| Formula | Space group | System | Method | Remark | Result |
|---|---|---|---|---|---|
| BiInMg2N4 | Pmn21, no. 31 | - | HSE06 | - | lattice thermal conductivity in its best direction at 300 K by the Boltzmann equation in HSE06 58.66 W/(m K) |
| GaLa3O6 | Cmc21, no. 36 | temperature: 300 | HSE06 | - | lattice thermal conductivity in its best direction at 300 K by the Boltzmann equation in HSE06 3.55 W/(m K); mean lattice thermal conductivity with one isotope of each element at 300 K by the Boltzmann equation in HSE06 2.73 W/(m K); share of the heat-carrying phonons' scattering that is by four-phonon collisions at 300 K by the Boltzmann equation in HSE06 7.6 %; free path beyond which half of the heat is carried at 300 K by the Boltzmann equation in HSE06 36.5 nm; lattice thermal conductivity along a at 300 K by the Boltzmann equation in HSE06 2.59 W/(m K); lattice thermal conductivity along b at 300 K by the Boltzmann equation in HSE06 2.04 W/(m K) |
| Sn2O3 | P21/c | temperature: 300 | HSE06+D3 | - | lattice thermal conductivity in its best direction at 300 K by the Boltzmann equation in HSE06 13.67 W/(m K); mean lattice thermal conductivity with one isotope of each element at 300 K by the Boltzmann equation in HSE06 9.66 W/(m K); share of the heat-carrying phonons' scattering that is by four-phonon collisions at 300 K by the Boltzmann equation in HSE06 3.8 %; free path beyond which half of the heat is carried at 300 K by the Boltzmann equation in HSE06 86.6 nm; lattice thermal conductivity along a at 300 K by the Boltzmann equation in HSE06 4.49 W/(m K); lattice thermal conductivity along b at 300 K by the Boltzmann equation in HSE06 10.43 W/(m K) |
| zinc-blende AlP | F-43m | - | HSE06 | - | lattice thermal conductivity in its best direction at 300 K by the Boltzmann equation in HSE06 106.06 W/(m K) |
| CuKTe2 | P21/c, no. 14 | temperature: 300 | HSE06 | - | lattice thermal conductivity in its best direction at 300 K by the Boltzmann equation in HSE06 0.99 W/(m K); mean lattice thermal conductivity with one isotope of each element at 300 K by the Boltzmann equation in HSE06 0.77 W/(m K); share of the heat-carrying phonons' scattering that is by four-phonon collisions at 300 K by the Boltzmann equation in HSE06 11.1 %; free path beyond which half of the heat is carried at 300 K by the Boltzmann equation in HSE06 19.7 nm; lattice thermal conductivity along a at 300 K by the Boltzmann equation in HSE06 0.99 W/(m K); lattice thermal conductivity along b at 300 K by the Boltzmann equation in HSE06 0.96 W/(m K) |
| LiGe2N3 | Cmc21 | - | HSE06 | - | lattice thermal conductivity in its best direction at 300 K by the Boltzmann equation in HSE06 56.73 W/(m K) |
| BCa3N3 | P4/mmm, no. 123 | - | HSE06 | - | lattice thermal conductivity in its best direction at 300 K by the Boltzmann equation in HSE06 11.88 W/(m K) |
| InN2Y | Pmma, no. 51 | - | HSE06 | - | lattice thermal conductivity in its best direction at 300 K by the Boltzmann equation in HSE06 24.49 W/(m K) |
| ScAlO3 | R-3 | - | HSE06 | - | lattice thermal conductivity in its best direction at 300 K by the Boltzmann equation in HSE06 15.55 W/(m K) |
| As3LaZn3 | Pnma, no. 62 | - | HSE06 | - | lattice thermal conductivity in its best direction at 300 K by the Boltzmann equation in HSE06 2.60 W/(m K) |
| HgZnSn2As4 | I-4 | temperature: 300 | HSE06 | without scattering by electrons | lattice thermal conductivity in its best direction at 300 K by the Boltzmann equation in HSE06 4.83 W/(m K); mean lattice thermal conductivity with one isotope of each element at 300 K by the Boltzmann equation in HSE06 4.83 W/(m K); lattice thermal conductivity along a at 300 K by the Boltzmann equation in HSE06 4.83 W/(m K); lattice thermal conductivity along b at 300 K by the Boltzmann equation in HSE06 4.83 W/(m K); lattice thermal conductivity along c at 300 K by the Boltzmann equation in HSE06 4.67 W/(m K) |
| wurtzite GaAs | P63mc | - | HSE06 | - | lattice thermal conductivity in its best direction at 300 K by the Boltzmann equation in HSE06 38.52 W/(m K) |
| AgGeNO | Pmc21, no. 26 | - | HSE06 | - | lattice thermal conductivity in its best direction at 300 K by the Boltzmann equation in HSE06 21.00 W/(m K); rise in the lattice thermal conductivity in HSE06 at 300 K with one isotope of each element 2.1 % |
| zinc-blende AsB | - | - | HSE06 | - | lattice thermal conductivity in its best direction at 300 K by the Boltzmann equation in HSE06 1572.22 W/(m K) |
| ZrSnSe4 | Imm2 | temperature: 300 | HSE06+D3 | - | lattice thermal conductivity in its best direction at 300 K by the Boltzmann equation in HSE06 5.82 W/(m K); mean lattice thermal conductivity with one isotope of each element at 300 K by the Boltzmann equation in HSE06 3.76 W/(m K); share of the heat-carrying phonons' scattering that is by four-phonon collisions at 300 K by the Boltzmann equation in HSE06 9.0 %; free path beyond which half of the heat is carried at 300 K by the Boltzmann equation in HSE06 28.0 nm; lattice thermal conductivity along a at 300 K by the Boltzmann equation in HSE06 5.82 W/(m K); lattice thermal conductivity along b at 300 K by the Boltzmann equation in HSE06 4.02 W/(m K) |
| Ge2Mg6Si | Immm, no. 71 | - | HSE06 | - | lattice thermal conductivity in its best direction at 300 K by the Boltzmann equation in HSE06 6.76 W/(m K) |
| C2O6Ti | Pa-3, no. 205 | temperature: 300 | HSE06 | - | lattice thermal conductivity in its best direction at 300 K by the Boltzmann equation in HSE06 1.45 W/(m K); mean lattice thermal conductivity with one isotope of each element at 300 K by the Boltzmann equation in HSE06 1.46 W/(m K); share of the heat-carrying phonons' scattering that is by four-phonon collisions at 300 K by the Boltzmann equation in HSE06 32.8 %; free path beyond which half of the heat is carried at 300 K by the Boltzmann equation in HSE06 3.4 nm; lattice thermal conductivity along a at 300 K by the Boltzmann equation in HSE06 1.45 W/(m K); lattice thermal conductivity along b at 300 K by the Boltzmann equation in HSE06 1.45 W/(m K) |
| C2HfN4 | Pbcn, no. 60 | - | HSE06 | - | lattice thermal conductivity in its best direction at 300 K by the Boltzmann equation in HSE06 2.95 W/(m K) |
| NaCa3RuO6 | R-3c | temperature: 300 | HSE06 | without scattering by spins | lattice thermal conductivity in its best direction at 300 K by the Boltzmann equation in HSE06 4.99 W/(m K); mean lattice thermal conductivity with one isotope of each element at 300 K by the Boltzmann equation in HSE06 4.35 W/(m K); lattice thermal conductivity along a at 300 K by the Boltzmann equation in HSE06 4.00 W/(m K); lattice thermal conductivity along b at 300 K by the Boltzmann equation in HSE06 4.00 W/(m K); lattice thermal conductivity along c at 300 K by the Boltzmann equation in HSE06 4.99 W/(m K) |
| BCuHg2Se4 | I-4, no. 82 | temperature: 300 | HSE06 | - | lattice thermal conductivity in its best direction at 300 K by the Boltzmann equation in HSE06 0.84 W/(m K); mean lattice thermal conductivity with one isotope of each element at 300 K by the Boltzmann equation in HSE06 0.85 W/(m K); share of the heat-carrying phonons' scattering that is by four-phonon collisions at 300 K by the Boltzmann equation in HSE06 22.7 %; free path beyond which half of the heat is carried at 300 K by the Boltzmann equation in HSE06 33.8 nm; lattice thermal conductivity along a at 300 K by the Boltzmann equation in HSE06 0.84 W/(m K); lattice thermal conductivity along b at 300 K by the Boltzmann equation in HSE06 0.84 W/(m K) |
| STe4Zn5 | Imm2, no. 44 | temperature: 300 | HSE06 | - | lattice thermal conductivity in its best direction at 300 K by the Boltzmann equation in HSE06 8.58 W/(m K); mean lattice thermal conductivity with one isotope of each element at 300 K by the Boltzmann equation in HSE06 8.07 W/(m K); share of the heat-carrying phonons' scattering that is by four-phonon collisions at 300 K by the Boltzmann equation in HSE06 14.2 %; free path beyond which half of the heat is carried at 300 K by the Boltzmann equation in HSE06 167.3 nm; lattice thermal conductivity along a at 300 K by the Boltzmann equation in HSE06 8.58 W/(m K); lattice thermal conductivity along b at 300 K by the Boltzmann equation in HSE06 7.08 W/(m K) |
| Cd2O5Si | Imm2, no. 44 | temperature: 300 | HSE06 | - | lattice thermal conductivity in its best direction at 300 K by the Boltzmann equation in HSE06 2.77 W/(m K); mean lattice thermal conductivity with one isotope of each element at 300 K by the Boltzmann equation in HSE06 2.66 W/(m K); share of the heat-carrying phonons' scattering that is by four-phonon collisions at 300 K by the Boltzmann equation in HSE06 23.5 %; free path beyond which half of the heat is carried at 300 K by the Boltzmann equation in HSE06 52.7 nm; lattice thermal conductivity along a at 300 K by the Boltzmann equation in HSE06 2.77 W/(m K); lattice thermal conductivity along b at 300 K by the Boltzmann equation in HSE06 2.45 W/(m K) |
| Hg2MgO3 | Cmc21, no. 36 | temperature: 300 | HSE06 | - | lattice thermal conductivity in its best direction at 300 K by the Boltzmann equation in HSE06 1.11 W/(m K); mean lattice thermal conductivity with one isotope of each element at 300 K by the Boltzmann equation in HSE06 0.90 W/(m K); share of the heat-carrying phonons' scattering that is by four-phonon collisions at 300 K by the Boltzmann equation in HSE06 21.5 %; free path beyond which half of the heat is carried at 300 K by the Boltzmann equation in HSE06 2.6 nm; lattice thermal conductivity along a at 300 K by the Boltzmann equation in HSE06 0.74 W/(m K); lattice thermal conductivity along b at 300 K by the Boltzmann equation in HSE06 0.84 W/(m K) |
| PbFCl-type OSZr | - | temperature: 300 | HSE06 | - | lattice thermal conductivity in its best direction at 300 K by the Boltzmann equation in HSE06 20.14 W/(m K); mean lattice thermal conductivity with one isotope of each element at 300 K by the Boltzmann equation in HSE06 17.65 W/(m K); share of the heat-carrying phonons' scattering that is by four-phonon collisions at 300 K by the Boltzmann equation in HSE06 3.4 %; free path beyond which half of the heat is carried at 300 K by the Boltzmann equation in HSE06 18.9 nm; lattice thermal conductivity along a at 300 K by the Boltzmann equation in HSE06 20.14 W/(m K); lattice thermal conductivity along b at 300 K by the Boltzmann equation in HSE06 20.14 W/(m K) |